Calculated properties

1. the reaction CHCCHCHCHCC* + O* → CCCHCHCHCC* + OH* on Rh(100): r²SCAN+rVV10//rev-vdW-DF2 (remark: the same calculation in rev-vdW-DF2 missed its lab check) activation barrier with respect to the separately adsorbed reactants 1.43 eV